[DD-PBE0 on HSE06 geometries] GaN, (Mg_{Ga}–Cd_{Ga}) defect complex, charge 0, spin 1, about Cs symmetry: total spin population on the Cd atoms = 0.08 electrons, total spin population on the Ga atoms = -0.05 electrons, total spin population on the Mg atoms = 0.00 electrons, total spin population on the N atoms = 1.97 electrons